The (001) surface of hausmannite (manganese(II,III) oxide) (outermost layer a half-occupied layer of Mn, subsurface Mn2O4, from the bulk band edges) was studied in r2SCAN+U, where its ionization potential equals 5.4 eV.
Within r²SCAN, the (110) surface of WO3 (Pbcn) (ending in WO over 2 O, from the bulk band edges) is found to have an ionization potential of 8.7 eV.
The (100) surface of In2O5Sr2 (No. 12) (outermost layer O, subsurface SrO, from the bulk band edges) was studied in HSE06, where its ionization potential equals 4.8 eV.
The (0001) surface of B2CdFKO6Zn2 (No. 163) (outermost layer a half-occupied layer of KF, subsurface Zn, from the bulk band edges) was studied in r²SCAN, where its ionization potential equals 5.3 eV.
The (011) surface of UTe4Br5 (P-1) (ending in Te over Te, Te (out of Te2Br), Te, Te, TeBr (out of Te2Br), TeBr, Te and 2 Br, from the bulk band edges) was studied in r2SCAN+rVV10, where its ionization potential equals 5.0 eV.
The (100) surface of Ba2HfO6Sn (No. 225) (outermost layer HfSnO4, subsurface Ba2O2, from the bulk band edges) was studied in HSE06, where its ionization potential equals 6.7 eV.
The (010) surface of olivine-type CaGaO4Y (outermost layer a half-occupied layer of Ca, subsurface O, from the bulk band edges) was studied in HSE06, where its ionization potential equals 6.6 eV.
Within HSE06, the (10-12) surface of BaCa2Te3 (P-3m1) (ending in Te over BaCa2Te, from the bulk band edges) is found to have an ionization potential of 4.8 eV.
The (011) surface of CaSn2O4 (Imma) (ending in half a plane of Ca over Sn, from the bulk band edges) was studied in r²SCAN, where its ionization potential equals 3.4 eV.
The (101) surface of α-tin monosulfide (No. 62) (outermost layer Sn, subsurface Sn and S, from the bulk band edges) was studied in HSE06, where its ionization potential equals 4.8 eV. Experiment gives SnS (Pnma) an ionisation energy of 4.71 eV (single crystal, 300 K, XPS).
The (211) surface of Ag3Ge3P6Sn2 (No. 217) (outermost layer Ag, subsurface 2 Sn, from the bulk band edges) was studied in HSE06, where its ionization potential equals 5.1 eV.
Within HSE06, the (001) surface of MnHP2O7 (P21/c) (ending in Mn over HO4, from the bulk band edges) is found to have an ionization potential of 9.0 eV.
Within r²SCAN, the (102) surface of P4PdSi3 (No. 121) (outermost layer P4PdSi3, subsurface P4PdSi3, from the bulk band edges) is found to have an ionization potential of 5.4 eV.
Within r²SCAN, the (110) surface of BeS2Zn (No. 33) (outermost layer BeS, subsurface BeS, from the bulk band edges) is found to have an ionization potential of 6.6 eV.
The (11-20) surface of hexagonal SrNiO3 (P63/mmc) (ending in O over SrNiO, from the bulk band edges) was studied in r2SCAN+U, where its ionization potential equals 6.5 eV.
Within HSE06, the (100) surface of C4H4CdN4O6 (No. 14) (outermost layer a half-occupied layer of O, subsurface N, O, O, O, H, H, a half-occupied layer of O and H, from the bulk band edges) is found to have an ionization potential of 8.6 eV.
The (111) surface of BaBi2O6 (No. 70) (outermost layer O, subsurface Ba, from the bulk band edges) was studied in r²SCAN, where its ionization potential equals 6.9 eV.
The (10-10) surface of 2H-silver ferrite (No. 194) (outermost layer AgO2, subsurface 2 Fe, from the bulk band edges) was studied in HSE06, where its ionization potential equals 6.4 eV.
Within HSE06, the (100) surface of Ca3In2P4 (No. 58) (outermost layer a half-occupied layer of Ca, subsurface In, from the bulk band edges) is found to have an ionization potential of 3.8 eV.
The (10-12) surface of CaMg5As4 (P-3m1) (ending in Mg over Mg and As, from the bulk band edges) was studied in r²SCAN, where its ionization potential equals 3.8 eV.
The (100) surface of C9H11ClCuN6 (No. 31) (outermost layer H, subsurface H and N, from the bulk band edges) was studied in HSE06, where its ionization potential equals 6.0 eV.
The (100) surface of GdP5 (No. 11) (outermost layer a half-occupied layer of Gd, subsurface 3 P, 2 P, 2 P, 3 P, 2 Gd and 3 P, from the bulk band edges) was studied in r²SCAN, where its ionization potential equals 4.3 eV.
Within HSE06, the (11-2) surface of F5FeMn (No. 15) (outermost layer 2 F, subsurface F, from the bulk band edges) is found to have an ionization potential of 7.8 eV.
The (001) surface of ethylenediammonium tetrachlorocadmate (No. 14) (outermost layer HCl, subsurface H, from the bulk band edges) was studied in r2SCAN+rVV10, where its ionization potential equals 7.1 eV.
Within r2SCAN+U, the (110) surface of Mg2NiTa2O8 (C2/c) (ending in O over O, from the bulk band edges) is found to have an ionization potential of 7.1 eV.
The (001) surface of Ca2Fe7O11 (No. 12) (outermost layer O, subsurface Fe, from the bulk band edges) was studied in HSE06, where its ionization potential equals 5.5 eV.
The (110) surface of Ca6MoO8 (I4/mmm) (ending in Ca2MoO4 over O, from the bulk band edges) was studied in HSE06, where its ionization potential equals 3.2 eV.
Within HSE06, the (0001) surface of Ag2F6Pt (No. 148) (outermost layer 3 F, subsurface Ag, from the bulk band edges) is found to have an ionization potential of 8.8 eV.
The (100) surface of Ca3Si2P4 (P21/c) (ending in Ca (out of CaSi) over half a plane of P, Si, 2 Ca, Si (out of CaSi) and P, from the bulk band edges) was studied in HSE06, where its ionization potential equals 2.0 eV.
Within r2SCAN+rVV10, the (10-1) surface of C30H28Co2N6O10 (No. 2) (outermost layer H (out of C3H3), subsurface O (out of CNO), a half-occupied layer of H, H, O, H (out of CH), N (out of CNO), O (out of C2O), CoH (out of CoHN2), CH (out of C3H3), C2O (out of C2H3O), 2 C, CH (out of CH2) and C, from the bulk band edges) is found to have an ionization potential of 4.4 eV.
Within r2SCAN+U, the (011) surface of marinite lithium manganese sulfate (outermost layer O, subsurface Li, O, S and O, from the bulk band edges) is found to have an ionization potential of 7.2 eV.
The (010) surface of Ba2N8Si5 (No. 31) (outermost layer Si, subsurface 2 N, from the bulk band edges) was studied in HSE06, where its ionization potential equals 4.4 eV.